Calculated properties

compound; symmetry; system; functional; remark; result
NbMn8Fe3; P3m1; -; PBEsol; doubtful; "density 8.639 g/cm³; mean distance to the nearest neighbour 2.346 Å; lattice constant a 4.556 Å; lattice constant c 7.486 Å; mean distance from the Fe site to its 16 nearest neighbours 2.693 Å"
CsCuBr2; No. 129; -; PBEsol; -; "density 4.876 g/cm³; mean distance to the nearest neighbour 2.750 Å; lattice constant a 4.993 Å; lattice constant c 9.731 Å; mean distance from the Cu site to its 5 nearest neighbours 2.603 Å"
Fe3GaZn2; No. 123; -; PBEsol; -; "density 8.448 g/cm³; mean distance to the nearest neighbour 2.506 Å; lattice constant a 3.029 Å; lattice constant c 7.887 Å; mean distance from the Zn site to its 8 nearest neighbours 2.519 Å"
Mn2AlGaGe2; No. 74; spins alternating (110) planes; PBEsol; -; "density 6.621 g/cm³; mean distance to the nearest neighbour 2.513 Å"
LaHBrI; P3m1; -; r2SCAN+D3(BJ); -; "density 5.202 g/cm³; mean distance to the nearest neighbour 2.777 Å; lattice constant a 4.158 Å; lattice constant c 29.57 Å; mean distance from the La site to its 3 nearest neighbours 2.401 Å"
Ba2SrCaSe3S; No. 12; C2/m order with 42% unlike pairs; HSE06; -; "density 4.423 g/cm³; mean distance to the nearest neighbour 3.090 Å; lattice constant a 15.47 Å; lattice constant b 8.917 Å; lattice constant c 8.933 Å; β of the conventional cell 125.1 °"
Mg2SeTe; No. 115; -; PBEsol; -; "density 3.580 g/cm³; mean distance to the nearest neighbour 2.642 Å; lattice constant a 4.383 Å; lattice constant c 6.161 Å; mean distance from the Mg site to its 4 nearest neighbours 2.681 Å"
Ge10H16O5; No. 1; at 2 GPa; HSE06+D3; -; "density 3.407 g/cm³; mean distance to the nearest neighbour 1.530 Å; mean distance from the Ge site to its first shell of neighbours 1.646 Å"